When As₂GaSc₆ in P-62m is calculated with DFT-r2SCAN, the shear modulus is 50.6 GPa, the Young's modulus is 126 GPa, the Poisson ratio is 0.25, the density is 4.37 g/cm³, the hydrostatic bulk modulus is 82.4 GPa and the universal anisotropy index is 0.04.
When Ce3Ni2B2N3 in I4/mmm is calculated with DFT-r2SCAN, the shear modulus is 92.3 GPa, the Young's modulus is 232 GPa, the Poisson ratio is 0.26, the density is 7.71 g/cm³, the hydrostatic bulk modulus is 159 GPa and the universal anisotropy index is 0.20.
We ran r2SCAN+rVV10 on Cr₂O₁₁Ta₂ in R-3m and found that its shear modulus is 39.1 GPa, its Young's modulus is 92.5 GPa, its Poisson ratio is 0.18, its density is 5.08 g/cm³, its hydrostatic bulk modulus is 24.6 GPa and its universal anisotropy index is 5.6.
We ran DFT-r2SCAN on MoO₃ in Cmcm and found that its shear modulus is 49.7 GPa, its Young's modulus is 128 GPa, its Poisson ratio is 0.29, its density is 4.18 g/cm³, its hydrostatic bulk modulus is 93.0 GPa and its universal anisotropy index is 1.1. Experiment gives MoO3 (Pnma) a density of 4.7 g/cm³ (298 K).